Crystal & Space group & Theory & Remark & Result \\
\hline
barium bromate & C2/c & DFT-r2SCAN & - & max. phonon frequency 849 cm-1; frequency of the uppermost LO branch as q → 0 849 cm-1; average phonon wavenumber 332 cm-1; θ$_{D}$ (from mean phonon frequency) 637 K; maximum phonon gap 292 cm-1; ZPE 61.7 meV per atom \\
KPt$_{2}$S$_{3}$ & R$\bar{3}$m & DFT-r2SCAN & - & max. phonon frequency 366 cm-1; average phonon wavenumber 207 cm-1; θ$_{D}$ (from mean phonon frequency) 396 K; maximum phonon gap 83 cm-1; ZPE 38.4 meV per atom; mass-specific isochoric heat capacity at 298 K 0.257 J/(g K) \\
CuC$_{10}$N$_{3}$H$_{9}$Cl$_{2}$ & C2 & r²SCAN+rVV10 & - & max. phonon frequency 3434 cm-1; frequency of the uppermost LO branch as q → 0 3434 cm-1; average phonon wavenumber 1058 cm-1; θ$_{D}$ (from mean phonon frequency) 2030 K; maximum phonon gap 1517 cm-1; ZPE 196.8 meV per atom \\
Rb2S & Pnma & r²SCAN+rVV10 & - & max. phonon frequency 229 cm-1; frequency of the uppermost LO branch as q → 0 229 cm-1; average phonon wavenumber 99 cm-1; θ$_{D}$ (from mean phonon frequency) 190 K; maximum phonon gap 22 cm-1; ZPE 18.4 meV per atom \\
platinum digermanide & Pnnm & DFT-r2SCAN & - & max. phonon frequency 253 cm-1; average phonon wavenumber 151 cm-1; θ$_{D}$ (from mean phonon frequency) 290 K; maximum phonon gap 0 cm-1; ZPE 28.1 meV per atom; mass-specific isochoric heat capacity at 298 K 0.209 J/(g K) \\
ErHCl & R$\bar{3}$m & r²SCAN+rVV10 & - & max. phonon frequency 1172 cm-1; average phonon wavenumber 480 cm-1; θ$_{D}$ (from mean phonon frequency) 922 K; maximum phonon gap 838 cm-1; ZPE 89.3 meV per atom; mass-specific isochoric heat capacity at 298 K 0.248 J/(g K) \\
LaAsP$_{4}$ & P2$_{1}$/m & DFT-r2SCAN & may be too low, without LO-TO splitting & max. phonon frequency 485 cm-1 \\
ZnTeO$_{4}$ & P2/c & DFT-r2SCAN & - & max. phonon frequency 816 cm-1; frequency of the uppermost LO branch as q → 0 804 cm-1; average phonon wavenumber 381 cm-1; θ$_{D}$ (from mean phonon frequency) 732 K; maximum phonon gap 19 cm-1; ZPE 70.9 meV per atom \\
In2Ga4O9 & P-3c1 & DFT-r2SCAN & - & max. phonon frequency 681 cm-1; average phonon wavenumber 362 cm-1; θ$_{D}$ (from mean phonon frequency) 694 K; maximum phonon gap 0 cm-1; ZPE 67.3 meV per atom; mass-specific isochoric heat capacity at 298 K 0.437 J/(g K) \\
BiP5 & P21/m & DFT-r2SCAN & has imaginary modes; may be too low, without LO-TO splitting & max. phonon frequency 471 cm-1 \\
Ni$_{4}$Ir & I4/m & DFT-r2SCAN & - & max. phonon frequency 276 cm-1; average phonon wavenumber 189 cm-1; θ$_{D}$ (from mean phonon frequency) 363 K; maximum phonon gap 0 cm-1; ZPE 35.2 meV per atom; mass-specific isochoric heat capacity at 298 K 0.271 J/(g K) \\
Rh(O$_{2}$)F$_{4}$ & P$\bar{1}$ & r²SCAN+rVV10 & may be too low, without LO-TO splitting & max. phonon frequency 1599 cm-1 \\